Computed values

Hf1 Nb1 Sn1 [I4mm] by OFR2 → calculated band gap 0.0 eV
Ag1 O1 S1 Y1 [R3̄m] by HSE06 → calculated band gap 2.1 eV
Br2 F2 Pb1 Sn1 [Pm] by DD-RSH-CAM → calculated band gap 3.7 eV
Zr2AgCu [P4mm], on the lattice of Ti2AgCu by r2SCAN → calculated band gap 0.0 eV
BeCdGeS4 [I-4] by SCAN0 → calculated band gap 4.3 eV
Bi4 O2 S2 Se1 Te1 [Cm] by SCAN → calculated band gap 0.8 eV
H4 Li1 Na3 [Pm3̄m] by HSE06@PBE → calculated band gap 4.6 eV
Au4 Ca2 Ga1 In2 Zn1 [C222] by HISS → calculated band gap 0.0 eV
P2 Ru2 Y1 [I4/mmm] by HSEsol → calculated band gap 0.0 eV
C3 Ge2 Si4 Ta1 [Cm] by HSE12 → calculated band gap 0.0 eV
Cu2ZnSiO4 [C2/m] by LDA → calculated band gap 1.3 eV
N6 Ti1 Zn3 Zr2 [C2/m] by HSE06 → calculated band gap 2.0 eV